Crystal  Symmetry  Case  Functional  Remark  Result
o-HfO<sub>2</sub>  Pca2<sub>1</sub>  La replacing Hf (La<sub>Hf</sub>), charge +2, spin 3/2, about C1 symmetry, nucleus: O with 1 O at 2.08 Å, 2 Hf at 2.09 to 2.11 Å and 1 La at 2.31 Å, 5.19 Å from the atom with the most spin  HSE06  a lower, rearranged state exists; the ground state is unsure; the defect's images may have set the spin's place; the electron may be partly the host's own  ¹⁷O Fermi contact term -19.6 MHz; anisotropic part b of the ¹⁷O hyperfine interaction (A∥ = a<sub>iso</sub> + 2b) -28.9 MHz; ¹⁷O quadrupole coupling constant -8.97 MHz; asymmetry parameter η 0.37; ∫(ρ↑ − ρ↓) dV over the atom's Voronoi cell 0.527 electrons; s-orbital spin population in the atom's PAW sphere 0.011 electrons
α-Al<sub>2</sub>O<sub>3</sub>  -  C–Cu defect pair (C<sub>O</sub>–Cu<sub>i</sub>), charge +1, spin 1, about C1 symmetry, nucleus: O with 4 Al at 1.85 to 2.15 Å and 1 Cu at 1.98 Å, 2.88 Å from the atom with the most spin  PBEsol on HSE06 geometries  -  ¹⁷O Fermi contact term -17.4 MHz; anisotropic part b of the ¹⁷O hyperfine interaction (A∥ = a<sub>iso</sub> + 2b) -6.83 MHz; ¹⁷O quadrupole coupling constant 1.40 MHz; ∫(ρ↑ − ρ↓) dV over the atom's Voronoi cell 0.076 electrons
monoclinic ZrO<sub>2</sub>  -  Ru replacing Zr (Ru<sub>Zr</sub>), charge 0, spin 1, about C1 symmetry, nucleus: O with 3 Zr at 2.07 to 2.15 Å, 2.8 Å from the atom with the most spin  r²SCAN on HSE06 geometries  in a test radical the isotropic part was over 25% off the all-electron value  ¹⁷O Fermi contact term -6.38 MHz; anisotropic part b of the ¹⁷O hyperfine interaction (A∥ = a<sub>iso</sub> + 2b) -2.40 MHz